With DFT (r2SCAN), we obtain for the (111) face of Ba$_{2}$IrO$_{4}$ (barium iridium oxide) (C2, monoclinic) a surface formation energy of 0.59 J m-2. With DFT (r2SCAN), we obtain for MgBe$_{4}$Ga$_{2}$Si$_{2}$N$_{8}$ (P2/c, monoclinic) a shear modulus G of 92 GPa and an E of 230 GPa. With DFT (r2SCAN), we obtain for MgHf$_{23}$C$_{12}$N$_{12}$ (Pm, monoclinic) a density ρ of 12.77 g cm⁻³, a formation energy with respect to competing phases of 24 meV atom⁻¹, a cohesive energy of 7.70 eV/atom and a DOS at the Fermi level of 0.20 per eV per atom. Calculations on 4H-SiC (P63mc) with r2SCAN+rVV10 yield a shear modulus G of 202 GPa and an E of 469 GPa. Experiment gives SiC (P63mc) a Young's modulus of 480 GPa (4H, single crystal, 298 K, p-type layer, doubly-clamped beams, resonant beam frequency). Experiment gives SiC (α, P63mc) a shear modulus of 165 GPa. Calculations on LaPtAu (Pmma) with DFT (r2SCAN) yield a V/N of 22.8 Å3/atom. With G0W0@r2SCAN, we obtain for K$_{2}$Ba$_{5}$Mg$_{3}$H$_{18}$ (potassium barium magnesium hydride) (R$\bar{3}$m, rhombohedral) (start: r²SCAN) a min. E$_{g}$^dir (G0W0, r2SCAN start) of 3.58 eV and a r2SCAN-based G0W0 direct–fundamental gap difference of 0.08 eV. With DFT (r2SCAN), we obtain for Na$_{7}$Mg$_{8}$Au$_{7}$HfSn$_{3}$Sb$_{2}$O$_{28}$ (P1, triclinic) a K$_{0}$ of 116 GPa. Calculations on HgGaO2 (P-1) with DFT (r2SCAN) yield a formation energy of -1.39 eV/atom. With hybrid DFT (HSE06), we obtain for Cu2InGaS4 (I-42m) a computed bandgap energy of 1.43 eV. Calculations on Mg3Ti4N4 (P-3m1) with DFT (r2SCAN) yield a K$_{0}$ of 141 GPa. With DFT (r2SCAN), we obtain for NiSc8In22TcS48 (R3) (remark: the magnetic order is undecided) a maximum local magnetic moment of 1.95 μB, a net magnetization of 0.00 T and an energy by which FM order is favored over the best competing order of -45 meV per magnetic atom. With hybrid DFT (HSE06), we obtain for Ra3SnSi3Se (Cc) a computed bandgap energy of 1.26 eV.